DFT results

- clean Cu(111), reaction Hf(MeCp)2Me2 → Hf(MeCp)2Me* + Me* (Hf(MeCp)2Me2 = dimethylbis(methylcyclopentadienyl)hafnium) at a full inhibitor layer of butanethiol (bound by BuSH → C4H9S* + ½ H2; 6.1 per nm²), 1.48 nm² cell: r²SCAN+rVV10 (remark: not checked against measurements; a higher saddle may lie on the way; a surface atom is drawn up, over an unknown barrier; from a constrained structure, not a true saddle; the top may be a constrained point on the way into the layer) saddle-point energy relative to the isolated reactants 3.41 eV, change in transition-state energy due to the inhibitor (inhibited − uninhibited, most favorable site on each) 3.88 eV